At the PBEsol level, tin monoarsenide(10-10) in P6<sub>3</sub>/mmc, hexagonal (3.4 Å film) shows a density of states within about 0.2 eV of the Fermi level of 0.539 states/eV per atom. At the PBEsol level, a (101) surface slab of CuTa (about 10 Å thick ({221} on the underlying cubic axes), with Ni for the outermost Cu) shows a density of states within about 0.2 eV of the Fermi level of 0.815 states/eV per atom.